At the DFT-HSE06 level, silicon replacing hafnium complexed with scandium replacing hafnium (Si$_\text{Hf}$–Sc$_\text{Hf}$) in baddeleyite-type HfO$_{2}$ (charge -2, spin 1/2, about C1 symmetry, nucleus: O with 3 Hf at 2.07 to 2.13 Å, 2.8 Å from the atom with the most spin) shows a PAW-sphere p spin population of the atom of 0.019 electrons.
According to DFT-HSE06, arsenic replacing gallium (As$_\text{Ga}$) in monoclinic Ga$_{2}$O$_{3}$ (charge +1, spin 1/2, on the Ga site with 4 O at a mean 1.84 Å, about Cs symmetry, nucleus: O with 1 As at 1.77 Å and 2 Ga at 1.90 to 2.11 Å, 1.77 Å from the atom with the most spin, mean of 2 alike) (remark: this charge is never the stable one) has a PAW-sphere p spin population of the atom of 0.042 electrons.
At the DFT-HSE06 level, hydrogen in an interstitial position complexed with arsenic replacing nitrogen (H$_\text{i}$–As$_\text{N}$) in wurtzite GaN (charge 0, spin 1/2, about Cs symmetry, nucleus: N with 1 H at 1.06 Å and 3 Ga at 1.90 Å, 2.87 Å from the atom with the most spin) (remark: this charge is never the stable one) shows a PAW-sphere p spin population of the atom of 0.114 electrons.
At the DFT-HSE06 level, hydrogen in an interstitial position complexed with hafnium replacing aluminum (H$_\text{i}$–Hf$_\text{Al}$) in theta-Al$_{2}$O$_{3}$ (charge +1, spin 1/2, on the Al site with 6 O at a mean 1.93 Å, about Cs symmetry, nucleus: O with 1 H at 1.09 Å and 3 Al at 1.83 to 2.01 Å, 1.09 Å from the atom with the most spin) (remark: this charge is never the stable one) shows a PAW-sphere p spin population of the atom of 0.095 electrons.